Simulation summary

formula	system	theory	remark	thermochemical threshold at 0 K [eV]
the gas-phase ion-pair formation e⁻ + Hf(SiH3)(OMe)3 → Hf(OMe)3⁺ + SiH3⁻ + e⁻	-	ωB97M-V//ωB97X-D3(BJ)	not checked against measurements	7.45
electron-induced heterolytic dissociation MoBr2(CO) → MoBr2⁻ + CO⁺ in the gas phase	-	B2GP-PLYP-D3(BJ)//ωB97X-D3(BJ)	not checked against measurements	12.59
F⁻ + BHF⁺ ion-pair channel of gas-phase BHF2 under electron impact	-	CCSD(T)//ωB97X-D3(BJ)	not checked against measurements	11.97
gas-phase dissociative ionization e⁻ + SnMe2(OH) → SnMe(OH) + CH3⁺ + 2 e⁻	-	CCSD(T)//ωB97X-D3(BJ)	not checked against measurements	11.02
gas-phase dissociative ionization e⁻ + SiEt(OMe)2 → Si(OMe)2 + C2H5⁺ + 2 e⁻	-	PBE0-D3(BJ)//ωB97X-D3(BJ)	not checked against measurements	9.78
reaction SeHBr(g) + e⁻ → SeH⁻(g) + Br(g)	-	ωB97M-V//ωB97X-D3(BJ)	not checked against measurements	-0.08
dissociative attachment (e + OsS → Os⁻ + S, gas phase)	-	r²SCAN-D4//ωB97X-D3(BJ)	not checked against measurements; includes a large, rough spin-orbit shift	3.14
process TaO(OH)3(g) + e⁻ → Ta(OH)3(g) + O⁺(g) + 2e⁻	-	ωB97M-V//ωB97X-D3(BJ)	not checked against measurements	21.69
the gas-phase dissociative electron attachment e⁻ + COCl2 → ClCO + Cl⁻	-	ωB97M-V//ωB97X-D3(BJ)	not checked against measurements	-0.29
the gas-phase dissociative ionization e⁻ + AlCl2(NMe3) → AlCl2⁺ + NMe3 + 2 e⁻	-	CCSD(T)//ωB97X-D3(BJ)	not checked against measurements	9.30
process SnF2Cl(g) + e⁻ → SnF2(g) + Cl⁺(g) + 2e⁻	-	B2GP-PLYP-D3(BJ)//ωB97X-D3(BJ)	not checked against measurements	14.34
gas-phase dissociative electron attachment e⁻ + Ru(CO)4(NCMe) → Ru(CO)3(NCMe)⁻ + CO	NCMe: acetonitrile	ωB97M-V//ωB97X-D3(BJ)	not checked against measurements	0.56
the gas-phase dissociative ionization e⁻ + Zr(NCO)(OMe)3 → Zr(NCO)(OMe)2⁺ + OCH3 + 2 e⁻	-	r²SCAN-D4//ωB97X-D3(BJ)	not checked against measurements	11.01
ionizing electron–Ir(C2H4)2 collision producing Ir(C2H4) + C2H4⁺ + 2e in the gas phase	-	r²SCAN-D4//ωB97X-D3(BJ)	not checked against measurements	12.63
process PtCl(CO)(g) + e⁻ → Pt(CO)(g) + Cl⁺(g) + 2e⁻	-	CCSD(T)//ωB97X-D3(BJ)	not checked against measurements	15.87
the gas-phase dissociative electron attachment e⁻ + CuHF → CuH⁻ + F	-	r²SCAN-D4//ωB97X-D3(BJ)	not checked against measurements	2.94
reaction RuO2H2(g) + e⁻ → RuO2H⁻(g) + H(g)	-	B2GP-PLYP-D3(BJ)//ωB97X-D3(BJ)	not checked against measurements	0.29
reaction SiH2FBr(g) + e⁻ → SiH2Br⁻(g) + F(g)	-	PBE0-D3(BJ)//ωB97X-D3(BJ)	not checked against measurements	4.35
gas-phase SiH2⁺ production via e⁻ + SiH2(OSiH3) → SiH2⁺ + SiH3O + 2e⁻	-	PBE0-D3(BJ)//ωB97X-D3(BJ)	not checked against measurements	13.43
gas-phase dissociative ionization e⁻ + SnHMe2 → SnHMe⁺ (rearranged) + CH3 + 2 e⁻	-	PBE0-D3(BJ)//ωB97X-D3(BJ)	not checked against measurements	8.90
dissociative electron attachment to gas-phase Ga(GeH3)Cl2 forming GeH3⁻ and GaCl2	-	PBE0-D3(BJ)//ωB97X-D3(BJ)	not checked against measurements	1.21
gas-phase dissociative ionization e⁻ + AlH(tBu) → AlH + tBu⁺ + 2 e⁻	-	PBE0-D3(BJ)//ωB97X-D3(BJ)	not checked against measurements	8.19
the gas-phase dissociative ionization e⁻ + IrI → Ir⁺ + I + 2 e⁻	-	r²SCAN-D4//ωB97X-D3(BJ)	not checked against measurements; includes a large, rough spin-orbit shift; a ground state's spin is unsure	11.60
process HCOF(g) + e⁻ → FCO(g) + H⁺(g) + 2e⁻	-	r²SCAN-D4//ωB97X-D3(BJ)	not checked against measurements	17.73
process TiF2(NH2)(g) + e⁻ → TiF(NH2)(g) + F⁺(g) + 2e⁻	-	CCSD(T)//ωB97X-D3(BJ)	not checked against measurements	23.96
electron-attachment-induced cleavage of vapor-phase SOF2 into neutral SOF and the atomic fluorine anion	-	ωB97M-V//ωB97X-D3(BJ)	not checked against measurements	0.68
gas-phase dissociative electron attachment e⁻ + InMe2Cl → InMe2⁻ + Cl	-	CCSD(T)//ωB97X-D3(BJ)	not checked against measurements	3.00
gas-phase electron–AsO2H collision process yielding the AsO2⁺ fragment ion, a neutral H atom and 2 free electrons	-	CCSD(T)//ωB97X-D3(BJ)	not checked against measurements	13.20
process InCl3(OH2)(g) + e⁻ → InCl2(OH2)(g) + Cl⁺(g) + 2e⁻	-	B2GP-PLYP-D3(BJ)//ωB97X-D3(BJ)	not checked against measurements	16.69
electron-induced heterolytic dissociation AlH3(NH3) → AlH3⁻ + NH3⁺ in the gas phase	-	r²SCAN-D4//ωB97X-D3(BJ)	not checked against measurements	10.56
the gas-phase ion-pair formation e⁻ + GaF(NH2) → Ga(NH2)⁺ + F⁻ + e⁻	-	B2GP-PLYP-D3(BJ)//ωB97X-D3(BJ)	not checked against measurements	8.67
gas-phase dissociative electron attachment e⁻ + Mo(vinyl)F5 → MoF5⁻ + C2H3	-	PBE0-D3(BJ)//ωB97X-D3(BJ)	not checked against measurements	-1.81